First-principles data

- In-Ga-Zn oxide (amorphous, 2:1:2 metal atomic ratio), O atom (bonded to 2 In and 1 Zn at 1.99 to 2.14 Å), melt-quench model no. 4, without defects: LAK on r²SCAN geometries (remark: such values missed their lab check; a learned potential made the glass; the sign means little, as η is near 1) ¹⁷O QCC (C_Q) -5.05 MHz
- gaseous VCl3(NMe2)⁺, singlet, cation of: trichloro(dimethylamido)vanadium: ωB97X-D3(BJ) V partial atomic charge (Hirshfeld) 0.46 e, lowest Hirshfeld partial charge on any Cl atom 0.03 e, most positive Hirshfeld charge on a single Cl atom 0.08 e, Hirshfeld (stockholder) charge on the dimethylamido moiety 0.41 e
- beta-Si3N4, point defect V_Si, total magnetization (μB): 1 for q = -1, 0 for q = -2: DD-r²SCAN ε(1-/2-) − Ev 2.31 eV, Ec − ε(1-/2-) 4.64 eV
- the gas-phase dissociative electron attachment e⁻ + SiMe3(OtBu) → SiMe2(OtBu) + CH3⁻: r²SCAN-D4//ωB97X-D3(BJ) (remark: not checked against measurements) 0 K thermochemical threshold energy 3.75 eV